{"compound": "surface reaction CH2CCHC_ads → CHCCHC_ads + H_ads on single-crystal Ru(10-15)", "method": "optB88-vdW//rev-vdW-DF2", "remark": "not checked against measurements", "surface reaction energy ΔE, each adsorbate in its own cell [eV]": 0.08}
{"compound": "reaction Mo((CH3)3CN)(N(CH3)2)2* → Mo((CH3)3CN)(N(CH3)2)* + N(CH3)2* on Mo(110)", "method": "optB88-vdW//rev-vdW-DF2", "remark": "this method puts whole depositions too far uphill", "surface reaction energy ΔE, each adsorbate in its own cell [eV]": -0.36}
{"compound": "α-cristobalite SiO2(101) at a coverage of 4.9 Cl nm⁻²", "system": "reaction Cl* + aniline → NHPh* + HCl, slab cell with a surface area of 1.63 nm²", "method": "HSE06-D3(BJ)//r²SCAN+rVV10", "remark": "not checked against measurements", "reaction energy to the adsorbed products, relative to the separated reactants [eV]": -0.26, "ΔE, separated reactants → separated products [eV]": 0.05, "desorption energy of the gaseous by-product [eV]": 0.31}
{"compound": "surface reaction HCO_ads → CO_ads + H_ads on single-crystal Rh(111)", "method": "r²SCAN+rVV10//rev-vdW-DF2", "remark": "not checked against measurements; the slab's lower magnetic state isn't used", "surface reaction energy ΔE, each adsorbate in its own cell [eV]": -1.15}